Simulation summary

[r2SCAN+rVV10 on r2SCAN geometries] reconstructed m-HfO2(001) with S_O substitutions at 2.8 nm⁻², introduced after reconstruction of the bare surface, recoil ejection of HfS from the surface, kick along the outward surface normal applied to HfS as a unit, bridging ligands included, 4 Hf-O, 1 Hf-S and 1 S-Hf surface bonds, Hf 1.16 Å beneath the topmost atom, 1.06 nm² supercell, T = 0 K (remark: not checked against measurements): energy cost of removing a neutral HfS group with both fragment and surface held rigid = 19.97 eV